First-principles data

DFT-r2SCAN run on Th₂Zn₁₇(101̄1) surface (R3̄m) finished: surface formation energy = 1.3 J m⁻²
DFT-r2SCAN run on Zr₅Mo(101̄) surface (C2/m) finished: surface formation energy = 1.7 J m⁻²
r²SCAN+rVV10 run on Cs₂SnBr₂F₂(111) surface (Pnma) finished: surface formation energy = 0.2 J m⁻²
DFT-r2SCAN run on CaMg2Rh (Pnma), (001) surface finished: surface formation energy = 0.9 J m⁻²
r²SCAN+rVV10 run on KNaZn2As2 (P-3m1), (11-22) surface finished: surface formation energy = 0.7 J m⁻²
r²SCAN+rVV10 run on In₄GaN₅(100) surface (Cmc2₁) finished: surface formation energy = 1.8 J m⁻²
DFT-r2SCAN run on La₃BiO₇(110) surface (Cmcm) finished: surface formation energy = 1.0 J m⁻²
r²SCAN+D3 run on (NO)(BF₄) (P2₁2₁2₁), (101)-oriented surface finished: surface formation energy = 0.2 J m⁻²
DFT-r2SCAN run on LaFe₆Pt₂InSb₂₄(101̄1) surface (R3̄), no spin (remark: may be polar) finished: surface formation energy = 0.8 J m⁻²
DFT-r2SCAN run on Zr₂CN(100) surface (I4₁/amd) finished: surface formation energy = 1.6 J m⁻²
DFT-r2SCAN run on Ta₂NbRu₃(311) surface (Pmma) finished: surface formation energy = 2.3 J m⁻²
DFT-r2SCAN run on Be₂(BO₃)F(0001) surface (R32) finished: surface formation energy = 0.7 J m⁻²
DFT-r2SCAN run on V₂Mo₃(101̄0) surface (R3̄m) finished: surface formation energy = 3.2 J m⁻²
DFT-r2SCAN run on Cs₂LuGaO₄(11̄1) surface (P1) finished: surface formation energy = 0.7 J m⁻²
DFT-r2SCAN run on cubic perovskite KBiO₃(100) surface finished: surface formation energy = 0.8 J m⁻²
DFT-r2SCAN run on LaGaSnO₅(011) surface (Pbam) finished: surface formation energy = 1.3 J m⁻²
DFT-r2SCAN run on Ca₂Mg(CO₃)₃(101) surface (P2₁2₁2₁) finished: surface formation energy = 0.4 J m⁻²
DFT-r2SCAN run on Sc₄SiTe₃(011) surface (P2/c) finished: surface formation energy = 0.7 J m⁻²
DFT-r2SCAN run on CsTi₂SbO₆(112̄3) surface (P6₃) finished: surface formation energy = 0.4 J m⁻²
DFT-r2SCAN run on RbBaSb(311) surface (F4̄3m) (remark: may be polar) finished: surface formation energy = 0.3 J m⁻²
DFT-r2SCAN run on Co2NiPt (Cmcm), (001) surface finished: surface formation energy = 2.1 J m⁻²
r²SCAN+rVV10 run on NF₃(530) surface (I4̄3m) finished: surface formation energy = 0.0 J m⁻²
DFT-r2SCAN run on Y3ScO6 (R-3), (21-34) surface finished: surface formation energy = 1.4 J m⁻²
r²SCAN+rVV10 run on WMoSe₂S₂(101̄3) surface (P6̄m2) (remark: may be polar) finished: surface formation energy = 1.2 J m⁻²